Computed values

Kr (space group Pm-3n), at 6 GPa by CHGNet 0.3.0+D3(BJ) (machine-learned potential) -> volume 26 Å³/atom
Sr2Zn2GeSn (space group P-6m2) by DFT (PBEsol) (remark: doubtful) -> resistivity from phonons at 300 K (in the basal plane) 82.24 μΩ cm, resistivity from phonons at 300 K (along c) 343.0 μΩ cm, electron-phonon coupling constant λ 0.319, electrons' mean free path at 300 K 8.996 nm
tetragonal Ag4I3Br (space group I-42m, tetragonal) by DFT (PBEsol) (remark: without LO-TO splitting) -> top optical phonon 132 cm-1
monoclinic indium gallium nitride In5GaN6 (space group P2/m, monoclinic) by LAK -> computed band gap 0.8 eV
tetragonal gold boride AuB (space group P4/nmm, tetragonal) by DFT (r2SCAN) -> density of states within about 0.2 eV of the Fermi level 0.295 states/eV per atom, mean Fermi velocity 6.628 10⁵ m/s, Drude plasma energy (mean over directions) 5.875 eV, Drude plasma energy (in the basal plane) 5.332 eV, Drude plasma energy (along c) 6.834 eV, resistivity times mean free path, ρλ (mean over directions) 11.41 10⁻¹⁶ Ω m²
tetragonal intermetallic Ca3ZnAg2 (space group P4/mmm, tetragonal) by WC -> density of states within about 0.2 eV of the Fermi level 0.784 states/eV per atom
tetragonal barium zirconium nitride BaZrN2 (space group I-42d, tetragonal) by PBEsol on HSE06 bands+SOC -> electron mobility at 300 K (mean over directions) 68.14 cm²/(V s), electron mobility at 300 K (in the basal plane) 69.92 cm²/(V s), electron mobility at 300 K (along c) 64.59 cm²/(V s), hole mobility at 300 K (mean over directions) 36.05 cm²/(V s), hole mobility at 300 K (in the basal plane) 43.02 cm²/(V s), hole mobility at 300 K (along c) 22.12 cm²/(V s)
rhombohedral intermetallic NiCu2In4 (space group R-3m, rhombohedral), +1% (0001) biaxial strain by PET-MAD-S 1.6 (machine-learned potential) -> lowest optical phonon at the zone centre (negative if imaginary) 69.80 cm⁻¹
tetragonal intermetallic PtAuZn (space group I4mm, tetragonal) by DFT (r2SCAN) -> phonon-limited resistivity at 300 K 5 μΩ cm
rhombohedral MgCN2 (magnesium cyanamide) (space group R-3m, rhombohedral) by DFT-LDA -> computed band gap 3.7 eV
tetragonal F (fluorine) (space group I4/m, tetragonal), under 2 GPa pressure by HSE06+D3(BJ) -> computed smallest direct gap 6.712 eV
Cs2ThBr5I (space group I4mm) by hybrid DFT (HSE06) -> computed smallest direct gap 4.857 eV